Calculated properties

1L-Mo0.25W0.75Te2/1L-SnS2 by r2SCAN+rVV10 with HSE06 band edges (remark: unreliable, as it has next to no gap; this method failed a lab check: barrier for holes) => valence band offset of SnS2 with respect to Mo0.25W0.75Te2 -2.44 eV
1L-Mg(OH)2/1L-WSe2 by r2SCAN+rVV10 with HSE06 band edges (remark: this method failed a lab check: barrier for holes) => valence band offset of WSe2 with respect to Mg(OH)2 0.396 eV
ScOBr on GeSe by r2SCAN+rVV10 with HSE06 band edges (remark: this method failed a lab check: barrier for holes) => valence band offset of GeSe with respect to ScOBr 3.13 eV
1L-PtSSe/1L-PtSe2 by r2SCAN+rVV10 with HSE06 band edges (remark: this method failed a lab check: barrier for holes) => valence band offset of PtSe2 with respect to PtSSe 0.163 eV
1L-LaOBr/1L-WSi2N4 by r2SCAN+rVV10 with HSE06 band edges (remark: this method failed a lab check: barrier for holes) => valence band offset of WSi2N4 with respect to LaOBr 2.25 eV
1L-Mg(OH)2/1L-SbI3 by r2SCAN+rVV10 with HSE06 band edges (remark: this method failed a lab check: barrier for holes) => valence band offset of SbI3 with respect to Mg(OH)2 -0.746 eV
1L-CdCl2/1L-HfS3 by r2SCAN+rVV10 with HSE06 band edges (remark: this method failed a lab check: barrier for holes) => valence band offset of HfS3 with respect to CdCl2 2.38 eV
MoSeS on WS2 by r2SCAN+rVV10 with HSE06 band edges (remark: this method failed a lab check: barrier for holes) => valence band offset of WS2 with respect to MoSeS 0.447 eV
1L-HfNBr/1L-CdPSe3 by r2SCAN+rVV10 with HSE06 band edges (remark: this method failed a lab check: barrier for holes) => valence band offset of CdPSe3 with respect to HfNBr 0.773 eV
1L-CF/1L-HfS3 by r2SCAN+rVV10 with HSE06 band edges (remark: this method failed a lab check: barrier for holes) => valence band offset of HfS3 with respect to CF 2.49 eV
1L-Mo0.5W0.5Se2/1L-WSeS by r2SCAN+rVV10 with HSE06 band edges (remark: this method failed a lab check: barrier for holes) => valence band offset of WSeS with respect to Mo0.5W0.5Se2 -0.451 eV
1L-WTeS/1L-SnSe2 by r2SCAN+rVV10 with HSE06 band edges (remark: this method failed a lab check: barrier for holes) => valence band offset of SnSe2 with respect to WTeS -0.443 eV
1L-MgCl2/1L-antimonene by r2SCAN+rVV10 with HSE06 band edges (remark: this method failed a lab check: barrier for holes) => valence band offset of antimonene with respect to MgCl2 4.33 eV
WSSe on MoTeSe by r2SCAN+rVV10 with HSE06 band edges (remark: this method failed a lab check: barrier for holes) => valence band offset of MoTeSe with respect to WSSe -0.517 eV
1L-MgI2/1L-SiH by r2SCAN+rVV10 with HSE06 band edges (remark: this method failed a lab check: barrier for holes) => valence band offset of SiH with respect to MgI2 1.19 eV
1L-TiNBr/1L-MoSi2N4 by r2SCAN+rVV10 with HSE06 band edges (remark: unreliable, as it has next to no gap; this method failed a lab check: barrier for holes) => valence band offset of MoSi2N4 with respect to TiNBr 0.807 eV